compound	symmetry	method	result
La₆PdAg₂	Amm2	r2SCAN	Bader partial charge averaged over La sites 0.77 e; Bader partial charge averaged over Pd sites -1.78 e; Bader partial charge averaged over Ag sites -1.44 e
NaRe2O2F6	C2/m	r2SCAN	Bader partial charge averaged over Na sites 0.92 e; Bader partial charge averaged over Re sites 2.50 e; Bader partial charge averaged over O sites -0.98 e; Bader partial charge averaged over F sites -0.66 e
DyCrO4	I4122	r²SCAN+U	Bader partial charge averaged over Dy sites 2.27 e; Bader partial charge averaged over Cr sites 2.11 e; Bader partial charge averaged over O sites -1.10 e
WNi₂Zn	P4/mmm	r2SCAN	Bader partial charge averaged over W sites 0.50 e; Bader partial charge averaged over Ni sites -0.34 e; Bader partial charge averaged over Zn sites 0.19 e
Zr4ON3	Cmmm	r2SCAN	Bader partial charge averaged over Zr sites 1.89 e; Bader partial charge averaged over O sites -1.53 e; Bader partial charge averaged over N sites -2.01 e
Na2AcAlH8	P2/m	r2SCAN	Bader partial charge averaged over Na sites 0.84 e; Bader partial charge averaged over Ac sites 2.03 e; Bader partial charge averaged over Al sites 2.33 e; Bader partial charge averaged over H sites -0.76 e
BaAg₂SnGe	I4mm	r2SCAN	Bader partial charge averaged over Ba sites 1.28 e; Bader partial charge averaged over Ag sites -0.30 e; Bader partial charge averaged over Sn sites -0.21 e; Bader partial charge averaged over Ge sites -0.46 e
CaAuGe	Pnma	r2SCAN	Bader partial charge averaged over Ca sites 1.42 e; Bader partial charge averaged over Au sites -1.05 e; Bader partial charge averaged over Ge sites -0.36 e